Computed values

(1 1 0)-oriented cubic Ga1 Mn1 Ni1 Ru1 surface [F-43m], 6.2-Å-thick slab / r2SCAN / magnetic moment: 1.09 μB/atom
Ni3 Ru4, (100) thin film, slab thickness ca. 8 Å, Miller indices {221} in the underlying cubic lattice, Fe substitution at the outermost Ru positions / LDA / magnetic moment: 0.48 μB/atom
TiCo6Sn6 [P6/mmm] / BEEF-vdW / magnetic moment: 0.07 μB/atom
(1 1 0)-oriented tetragonal Pd1 V1 surface [P4/mmm], 7.5-Å-thick slab / PBEsol+SOC / magnetic moment: 0.33 μB/atom
Ca2MnI6 [P-31m] / LDA / magnetic moment: 0.56 μB/atom
trigonal Cr2 Pd1 Te6 [P-31m], isolated sheet, 1 layer thick / r2SCAN / magnetic moment: 0.58 μB/atom
(1 0 0)-oriented monoclinic Ca1 Cl1 Fe1 O2 surface [C2/m], 14.1-Å-thick slab / PBEsol (remark: not the ground state) / magnetic moment: 0.72 μB/atom
(1 0 1)-oriented tetragonal Al2 Fe1 Rh3 surface [P4/mmm], 5.6-Å-thick slab / HSE06 / magnetic moment: 0.76 μB/atom
orthorhombic Ge3 O8 V1 [Immm] / PBEsol / magnetic moment: 0.08 μB/atom
Ga2 Nb2 Ti1, (100) thin film, thickness ≈ 14 Å, indices referred to the ordered cell, Al substituted for the outermost Ga / r2SCAN / magnetic moment: 0.19 μB/atom
(1 0 0)-oriented tetragonal Cr1 Fe3 Ir4 surface [I4/mmm], 5.6-Å-thick slab / PBEsol (remark: doubtful) / magnetic moment: 0.94 μB/atom
(10-11)-oriented rhombohedral Co4 Pd1 surface [R-3m], 8.8-Å-thick slab / optPBE-vdW / magnetic moment: 1.44 μB/atom
(1 1 0)-oriented tetragonal Fe4 Ni1 Pt3 surface [P4/mmm], 3.8-Å-thick slab / PBEsol / magnetic moment: 1.77 μB/atom
(11-20)-oriented hexagonal Cr1 K1 O2 surface [P6_3/mmc], 4.6-Å-thick slab / HSE06 (remark: not the ground state) / magnetic moment: 0.75 μB/atom
orthorhombic Co3 Fe2 Ni2 Pt1 [Cmmm] / WC / magnetic moment: 1.52 μB/atom
Ir2Co3Ag [P3m1], (11-20) surface, 4.0 Å film / r2SCAN / magnetic moment: 1.23 μB/atom
(11-20)-oriented AlB2-type CrB2 surface, 7.4-Å-thick slab / LDA / magnetic moment: 0.14 μB/atom
Br6 K2 V1, (111) thin film, thickness ≈ 12 Å, indices referred to the ordered cell, Cs substituted for the outermost K / r2SCAN / magnetic moment: 0.11 μB/atom
Co5Pd2 [C2/m], (100) surface, 8.4 Å film / LDA / magnetic moment: 1.33 μB/atom
Ni3Fe [P4/nmm], (100) surface, 6.1 Å film / r2SCAN+rVV10 / magnetic moment: 1.30 μB/atom
MnGeO3 [C2/c], (001) surface, 10.3 Å film / HSE06 (remark: not the ground state) / magnetic moment: 1.00 μB/atom
Eu1 Mg2, (10-10) thin film, around 11 angstroms thick, outermost europium swapped out for strontium / BEEF-vdW / magnetic moment: 1.26 μB/atom
(0 1 0)-oriented orthorhombic Al1 Co3 Mn2 surface [Cmmm], 11.9-Å-thick slab / HISS / magnetic moment: 1.98 μB/atom
(1 1 1)-oriented L12 VCo3 surface, 10.0-Å-thick slab / vdW-DF2 (remark: doubtful) / magnetic moment: 0.45 μB/atom
tetragonal Co1 Fe5 Ni4 [P4/m] / HSE06 / magnetic moment: 2.04 μB/atom
Ir1 La2, (10-10) thin film, around 11 angstroms thick, outermost lanthanum swapped out for cerium / LDA (VWN) / magnetic moment: 0.22 μB/atom
RhPtNi2 [P4mm], (110) surface, 5.7 Å film / r2SCAN / magnetic moment: 0.74 μB/atom
orthorhombic Fe2 Pt3 [Fdd2] / HSE06 / magnetic moment: 1.61 μB/atom
TiIr2RhAl4 [R-3m], (11-20) surface, 6.4 Å film / r2SCAN (remark: not the ground state) / magnetic moment: 0.12 μB/atom
(1 0 0)-oriented tetragonal Ir2 Pu1 Si2 surface [P4/nmm], 6.1-Å-thick slab / PBEsol (remark: not the ground state) / magnetic moment: 1.09 μB/atom
CrSi [P4/nmm], (100) surface, 10.5 Å film / LDA / magnetic moment: 0.31 μB/atom
(10-10)-oriented trigonal C1 In2 N1 V4 surface [P-3m1], 10.3-Å-thick slab / PBEsol / magnetic moment: 0.10 μB/atom